Calculated properties

LiNbO3-type LiTaO3(11-20), 7.8 Å film
functional: GGA-PBE
ionization potential: 7.02 eV

Bi3Se4 (R-3m, No. 166), 2D form, 1 layer
functional: LDA
mean density of states in a window of roughly ±0.2 eV centred on EF: 0.318 states/eV per atom

CoF2 (P42/mnm, No. 136), Ni_Co, 1 in 8
functional: r²SCAN
remark: doubtful
net spin magnetic moment per cell: 5 μ_B
largest local spin magnetic moment μ_spin: 2.613 μ_B

B2NP (P3m1), (11-20) surface, 7.2 Å film
functional: PET-OMat-S (machine-learned potential)
surface energy σ: 0.02 J/m²

ordered Cs2PbSn0.5Ge0.5I6 (Pm, No. 6)
functional: MS2
remark: doubtful: it includes the strain energy of another functional's geometry
formation energy per atom: -1.08 eV atom⁻¹

Ga3Te2Se (Cm, No. 8)
functional: PBE+D3(BJ)
unit cell dimension a: 16.87 Å
unit-cell parameter b: 4.009 Å
lattice parameter c: 10.24 Å
ρ_calc: 5.362 g/cm^3
average nearest-neighbor distance ⟨dNN⟩: 2.525 Å
conventional unit cell angle β: 103.6 deg

TiAgAl2 (P4/mmm), (110) surface, 6.1 Å film
functional: GGA-PBEsol
average nearest-neighbor distance ⟨dNN⟩: 2.757 Å
film thickness measured between the outermost atomic centers: 4.145 Å
shortest nearest-neighbor distance: 2.743 Å

orthorhombic BaI2(010) (Pnma, No. 62), 5.4 Å film
functional: optB88-vdW
ionization potential: 6.66 eV

MnFe2Co4Ni5 (Pmmm, No. 47), Cu_Co (next to 4 Fe and 8 Ni), 25% Cu
functional: GGA-PBEsol
unit cell dimension a: 3.449 Å
unit-cell parameter b: 3.535 Å
lattice parameter c: 10.51 Å
mean dopant-site bond length (CN = 12): 2.491 Å
atomic volume change ΔΩ/Ω0: 1.042 %

NiPS3 (C2/m, No. 12), 2D form, 1 layer
functional: PBE+D3(BJ)
remark: not the ground state
average nearest-neighbor distance ⟨dNN⟩: 2.124 Å
out-of-plane distance between the outermost atoms: 3.054 Å
unit cell dimension a: 5.765 Å

Hf4C3N (Pm-3m, No. 221), B_C, 1 in 12
functional: MACE-MPA-0 (machine-learned potential)
energy of substitution: 1.54 eV

Sb2SSeTe (R3m, No. 160)
functional: LDA
directional harmonic mean hole mass ⟨1/mh*⟩⁻¹: 0.184 mₑ

ordered In0.75Ga0.25Te0.5Se0.5 (P3m1, No. 156)
functional: LDA
calculated energy gap between occupied and unoccupied states: 0.086 eV

RuRhGa2(110) (Fm-3m, No. 225), 8.5 Å film
functional: GGA-PBE
remark: doubtful: it includes the strain energy of another functional's geometry
surface energy σ: 1.55 J/m²

HgTiN2(11-20) (P3m1, No. 156), 6.9 Å film
functional: AM05
ionization potential: 4.15 eV

Sr2ZnN2 (I4/mmm)
functional: GGA-PBEsol
remark: doubtful
static dielectric constant: 17.4